AlGaNP (Pmm2), -1% biaxial strain in the (001) plane / DFT-PBE (remark: doubtful) / D(E) averaged from about 0.2 eV below to about 0.2 eV above E_F: 0.052 states/eV per atom
1T-titanium diselenide / optB88-vdW / lowest optical-branch frequency at the BZ center (negative for an imaginary mode): 106.3 1/cm
η2-AlCu (C2/m), +4.5% uniaxial strain along [001] / MACE-MPA-0 (machine-learned potential) / energy relative to the unstrained structure: 11.15 meV per atom / uniaxial normal stress (compression negative): 5.372 GPa
AlGaO3 (Cm) / DFT (LDA) / volume: 10 Å3/atom
AlB3N4 (P-43m), +1.5% uniaxial strain along [111] / SevenNet-0 (machine-learned potential) / energy relative to the unstrained structure: 2.614 meV per atom / uniaxial normal stress (compression negative): 7.864 GPa
calcium bromide (Pnnm), on the lattice of CaCl2 / DFT-PBEsol / CBM effective mass: 0.69 m₀
BaO6PbSn2 (P4/mmm) / GLLB-SC (remark: doubtful) / directionally averaged hole effective mass (harmonic mean): 1.708 m₀
Mg3MnO4 (Pm-3m), +2% biaxial strain in the (001) plane, other dimensions held / DFT-PBEsol / magnetic moment per atom: 0.0 μB/atom
HfTiGe2 (Pmma), -3.6% uniaxial strain along [001] / DFT-PBE / computed band gap: 0.0 eV
Ba2TiRuO6 (Pmm2) / DFT-PBE / D(E) averaged from about 0.2 eV below to about 0.2 eV above E_F: 0.368 states/eV per atom / spin polarization ratio near the Fermi energy: 16.05 % / highest spin moment of any atom: 0.306 Bohr magnetons
Ni2GeSi (Pmc21), +3% biaxial strain in the (001) plane / WC / volume: 13 Å3/atom
Br6CdCs2Pb (Pmm2) / r2SCAN+rVV10 (remark: doubtful) / enthalpy of formation: -1.6 eV/atom